When gaseous MgMe2 (name: dimethylmagnesium) is calculated with ωB97M-V//ωB97X-D3(BJ) (remark: not checked against measurements), the ionisation energy (vertical) is 8.77 eV and the adiabatic IP is 8.34 eV.
We ran ωB97M-V//ωB97X-D3(BJ) on gaseous SiH3Ph (name: phenylsilane) (remark: not checked against measurements) and found that its ionisation energy (vertical) is 9.23 eV and its adiabatic IP is 8.96 eV.